First-principles data

r2SCAN meta-GGA gives the Ni-Ir-Ga compound NiIrGa [#156] an elastic constant (C11) of 365 GPa, an elastic constant (C12) of 190 GPa, an elastic constant (C13) of 147 GPa, an elastic constant (C33) of 390 GPa, an elastic constant (C44) of 48.0 GPa and an elastic constant (C14) of -53.0 GPa.
r2SCAN+rVV10 gives C8H2O3Br2 [P-1] an elastic constant (C24) of 1.4 GPa, an elastic constant (C25) of -0.9 GPa, an elastic constant (C26) of 2.7 GPa, an elastic constant (C34) of -2.2 GPa, an elastic constant (C35) of 7.8 GPa and an elastic constant (C36) of -7.5 GPa.
r2SCAN meta-GGA predicts that the La-Mg-Pd compound LaMg9Pd3 [#12] has an elastic constant (C44) of 40.0 GPa, an elastic constant (C55) of 13.5 GPa, an elastic constant (C66) of 23.3 GPa, an elastic constant (C15) of -1.7 GPa, an elastic constant (C25) of -4.7 GPa and an elastic constant (C35) of 0.7 GPa.
r2SCAN meta-GGA predicts that Zn4V2O9 (zinc vanadium oxide) [#4] has an elastic constant (C44) of 37.8 GPa, an elastic constant (C55) of 38.8 GPa, an elastic constant (C66) of 30.8 GPa, an elastic constant (C15) of 12.2 GPa, an elastic constant (C25) of 10.4 GPa and an elastic constant (C35) of 4.2 GPa.
r2SCAN meta-GGA predicts that CaAg2HfF8 [Pmmm] has an elastic constant (C44) of 18.0 GPa, an elastic constant (C55) of 40.2 GPa and an elastic constant (C66) of 17.8 GPa.
r2SCAN meta-GGA predicts that LaOs2B2 [Fddd] has an elastic constant (C11) of 274 GPa, an elastic constant (C12) of 150 GPa, an elastic constant (C13) of 183 GPa, an elastic constant (C22) of 347 GPa, an elastic constant (C23) of 115 GPa and an elastic constant (C33) of 270 GPa.
r2SCAN meta-GGA gives the Mo-Ni-Zn compound MoNi5Zn4 [#123] an elastic constant (C11) of 305 GPa, an elastic constant (C12) of 102 GPa, an elastic constant (C13) of 158 GPa, an elastic constant (C33) of 227 GPa, an elastic constant (C44) of 129 GPa and an elastic constant (C66) of 66.2 GPa.
r2SCAN+U predicts that Sr3LaV2O8 [Amm2] has an elastic constant (C44) of 75.8 GPa, an elastic constant (C55) of 73.9 GPa and an elastic constant (C66) of 85.8 GPa.
r2SCAN+rVV10 gives C30H34Co2N4O8 [#2] an elastic constant (C24) of 0.7 GPa, an elastic constant (C25) of -3.5 GPa, an elastic constant (C26) of -4.7 GPa, an elastic constant (C34) of -0.4 GPa, an elastic constant (C35) of -1.0 GPa and an elastic constant (C36) of -3.3 GPa.
r2SCAN meta-GGA predicts that the Hf-Ni-Zn compound HfNiZn2 [#63] has an elastic constant (C44) of 69.0 GPa, an elastic constant (C55) of 106 GPa and an elastic constant (C66) of 39.6 GPa.
r2SCAN+U predicts that Ag4NiF7 (silver nickel fluoride) [#2] has an elastic constant (C44) of 6.8 GPa, an elastic constant (C55) of 17.0 GPa, an elastic constant (C66) of 24.1 GPa, an elastic constant (C14) of -8.4 GPa, an elastic constant (C15) of 18.7 GPa and an elastic constant (C16) of -24.3 GPa.
r2SCAN meta-GGA gives CuAuO2 (copper gold oxide) [#12] an elastic constant (C11) of 53.5 GPa, an elastic constant (C12) of 41.1 GPa, an elastic constant (C13) of 43.8 GPa, an elastic constant (C22) of 290 GPa, an elastic constant (C23) of 71.0 GPa and an elastic constant (C33) of 255 GPa.